Computed values

YbCuAs2(100) surface [P4/nmm, tetragonal], 9.7 Å film by r²SCAN -> work function 4.4 eV
Pd2Te3 [R-3m, rhombohedral], neutral Pd-on-Te antisite defect (Pd_Te) (3-fold site), 35-atom cell, Pd-rich by r²SCAN -> formation energy 0.1 eV
Ni12In2AlGa [I4/mmm] by r²SCAN -> density of states within about 0.4 eV of the Fermi level 0.701 states/eV per atom, spin polarisation near the Fermi level -48.72 %, largest spin moment on one atom 0.436 μB
Cu8Al3(100) surface [C2/m, monoclinic], 4.0 Å film by EAM (force field) -> surface energy 1.6 J/m2